Simulation summary

With r2SCAN+rVV10, we obtain for niobium pentafluoride (NbF5) (Pmc2_1) a nearest neighbours (Nb–F) of 1.83 Å. With r²SCAN, we obtain for Ru2O5 (C2/c) a mean Bader charge (Ru) of 2.13 e and a mean Bader charge (O) of -0.85 e. Calculations on LiTeI4 (Cccm) with r2SCAN+rVV10 yield a wavelength (dip in reflectance) of 430 nm and a reflectance (dip in reflectance) of 36 %. With r²SCAN, we obtain for La3RuRh (P2_1/c) a field gradient Vzz (Ru) of -9.83 ×10²¹ V/m², a field gradient's asymmetry (Ru) of 0.54, a quadrupole coupling size (Ru) of 109 MHz, a highest NQR line (Ru) of 31.2 MHz, a field gradient Vzz (Rh) of 5.16 ×10²¹ V/m² and a field gradient's asymmetry (Rh) of 0.88. Calculations on SrMnF6 (R-3) with r2SCAN+U shifted to the HSE06 gap yield an onset of direct absorption at 1 per μm of 5.71 eV, a calculated onset above band gap of 0.13 eV, an onset of direct absorption at 10 per μm of 6.43 eV, a direct absorption at 589 nm of 0.00 per μm and an efficiency of an ideal solar cell 0.5 μm thick by direct absorption of 0.0 %. With r2SCAN+rVV10, we obtain for GeIrS3 (P2_1/m) a width of hyperbolic range of 0.09 eV and a mean interband ε2 from 800 to 2500 nm of 8.6. Calculations on MgIrAs (Pnma) with r²SCAN yield a nearest neighbours (Ir–As) of 2.47 Å and a nearest neighbours (Mg–As) of 2.82 Å. With r²SCAN, we obtain for La2Pd6BAs (R-3m) a volume of 18.5 Å³ per atom.